r2SCAN with the gap of HSE06, with independent particles run on Al2Mo3O12 (Pbcn) finished: film k at 193 nm = 1.18, film n at 193 nm = 2.24
r2SCAN, with independent particles run on YScMg6 (P4/mmm) finished: film k at 193 nm = 1.81, film n at 193 nm = 0.33, thickness for OD 3 at 193 nm = 67 nm
r2SCAN, with independent particles run on La2ScAl3 (R-3m) finished: film k at 193 nm = 2.23, film n at 193 nm = 0.89, thickness for OD 3 at 193 nm = 51 nm
r2SCAN with the gap of HSE06, with independent particles run on o-HfO2 (Pca21) finished: film k at 193 nm = 0.05, film n at 193 nm = 2.74
r2SCAN with the gap of HSE06, with independent particles run on Al2GeS (Pna21) finished: film k at 193 nm = 2.19, film n at 193 nm = 1.73
r2SCAN, with independent particles run on Pr3AsSe2 (P-3m1) finished: film k at 193 nm = 1.98, film n at 193 nm = 2.09, thickness for OD 3 at 193 nm = 53 nm
r2SCAN+rVV10, with independent particles run on CeMg2Si2-type BaPd2As2 finished: film k at 193 nm = 1.59, film n at 193 nm = 1.77, thickness for OD 3 at 193 nm = 67 nm